| Compound | System | Method | Remark | Result |
|---|---|---|---|---|
| amorphous HfO2 with 6.7 OH per nm² | reaction Hf(NEtMe)4 → HfC12H32N4(H)* (in which the surface's O-H bond parts, with what it took from the surface in brackets; Hf(NEtMe)4 = tetrakis(ethylmethylamido)hafnium), 1.19 nm² cell | optB88-vdW//r²SCAN+rVV10 | not checked against measurements; one patch of a glass that a learned potential made | final-state energy with products adsorbed, relative to reactants at infinite separation -2.92 eV |
| O-precovered Mo(110) (θ = 0.5 ML, threefold hollows, 2×1 structure) | reaction Ru(tmm)(CO)3 → RuC6H6O2* + CO* (Ru(tmm)(CO)3 = tricarbonyl(trimethylenemethane)ruthenium) at a full inhibitor layer of butanethiol (bound by BuSH → C4H9S* + ½ H2; 5.0 per nm²), supercell area 1.82 nm², p_gas = 10 Pa | transition-state theory on optB88-vdW//r²SCAN+rVV10 | not checked against measurements; a structure isn't fully relaxed; from a constrained structure, not a true saddle; with estimated vibrations | log10 of the first-order rate constant for reaction of the adsorbed species, in s⁻¹, at 250 °C -25.4 |
| clean Ru(10-10) | reaction MoCl5 → MoCl4* + Cl* at a full inhibitor layer of (dimethylamino)trimethylsilane (bound by SiMe3(NMe2) → SiC5H14N* + ½ H2; 2.2 per nm²), supercell area 0.92 nm², p_gas = 10 Pa | transition-state theory on rev-vdW-DF2//r²SCAN+rVV10 | not checked against measurements; its electronic state is in doubt; r2SCAN+rVV10's magnetism here may be an artefact; with estimated vibrations | kB T² d ln k/dT for the reaction from the adsorbed state at 400 °C 0.46 eV; log10 of the first-order rate constant for reaction of the adsorbed species, in s⁻¹, at 400 °C 9.8; decadic logarithm of the reverse reaction rate constant, k in s⁻¹, at 400 °C 12.7; log10 of the one-way (forward) rate per site in s⁻¹ at 400 °C, with no reverse reaction 4.1 |
| Ge(100) (2×1) reconstructed surface with every dimer atom capped by one H | reaction AsH3 → AsH2* + H*, supercell area 1.28 nm², p_gas = 10 Pa | transition-state theory on r²SCAN+rVV10 | this method missed its lab check on sticking probabilities; with estimated vibrations | log10(ν / s⁻¹) of the reaction out of the adsorbed state at 250 °C 11.9; log10 of the first-order rate constant for reaction of the adsorbed species, in s⁻¹, at 250 °C -6.6 |